Q: What does r²SCAN+rVV10 give for AsI3 (R-3) (remark: doubtful: it includes the strain energy of another functional's geometry)?
A: The formation energy is -0.49 eV per atom.
As measured, it has a formation enthalpy of -58.2 kJ/mol (D0_5, trigonal, 298 K).

Task: estimate the PBE result for tetragonal Ag1 Al2 Mn1 (P4/mmm, tetragonal).
Answer: formation energy -0.18 eV per atom

Q: What does PET-OMat-S (machine-learned potential) give for CdHgS2 (P3m1)?
A: The formation energy is -0.38 eV per atom.

Q: What does PBEsol give for monoclinic Mg1 S2 Se2 Ti2 (C2/m, monoclinic)?
A: The formation energy is -1.34 eV per atom.